Simulation summary

crystal; space group; method; result
Sr2Ni2ZrS5; C2/m; DFT (r2SCAN); "rms atomic displacement of strontium per Cartesian direction at 298 K 0.106 Å; rms atomic displacement of nickel per Cartesian direction at 298 K 0.098 Å; rms atomic displacement of zirconium per Cartesian direction at 298 K 0.091 Å; rms atomic displacement of sulfur per Cartesian direction at 298 K 0.091 Å"
CmHCl2; No. 160; r2SCAN+rVV10; "one-dimensional rms displacement of Cm at 298 K 0.088 Å; rms atomic displacement of hydrogen per Cartesian direction at 298 K 0.148 Å; rms atomic displacement of chlorine per Cartesian direction at 298 K 0.108 Å"
AgCr4SnSe8; No. 216; DFT (r2SCAN); "rms atomic displacement of silver per Cartesian direction at 298 K 0.123 Å; rms atomic displacement of chromium per Cartesian direction at 298 K 0.094 Å; rms atomic displacement of tin per Cartesian direction at 298 K 0.099 Å; rms atomic displacement of selenium per Cartesian direction at 298 K 0.098 Å"
hexagonal NiSe; No. 194; DFT (r2SCAN); "rms atomic displacement of nickel per Cartesian direction at 298 K 0.089 Å; rms atomic displacement of selenium per Cartesian direction at 298 K 0.082 Å"